Simulation summary

Formula  Symmetry  System  Method  Calculated E_gap [eV]
Li3ClI2  Imm2  (100) surface, 6.4 Å film  HSE  5.46
Ba4PtAg2  C2/m  (110) surface, 4.5 Å film  GGA-PBEsol  0.00
hexagonal Sr2Zn2GeSn(11-20) surface  P-6m2  4.5 Å film  HSE  0.72
cubic Ca2NF(001) surface  Fd-3m  7.4 Å film  N12  1.27
Cu2InAlTe4  I-4  -  HSE  1.56
tetragonal cesium thallium niobium telluride (CsTl2NbTe4)  I-42m  (001) face, 18.0 Å film  HSE  2.35
monoclinic hafnium tin sulfide (HfSnS4)  C2/c  freestanding sheet, 2 layers  HSE06+D3  1.92
monoclinic magnesium gold fluoride (MgAu2F8)  C2/m  -  HISS+SOC  4.90
tetragonal Ir4CuGa3 intermetallic  I4/mmm  (100) face, 6.4 Å film  HSE  0.00
orthorhombic yttrium tantalum niobium germanide (Y2TaNb3Ge4)  C222  -  SOGGA  0.00
La3PtTe2  I4/mmm  -  HSE  0.00
cubic MgAg2In intermetallic  Fm-3m  -  OFR2  0.00
monoclinic lithium aluminum gallium oxide (Li3AlGa2O6)  C2/m  -  DFT-LDA  4.48
MgTi2C  R-3m  (11-20) surface, 6.1 Å film  HSE  0.00
trigonal Au3CuIn2Sn6 intermetallic  P-3m1  -  HSE  0.00
Sc2Pd2Sn  P4/mbm  -  GGA-PBEsol  0.00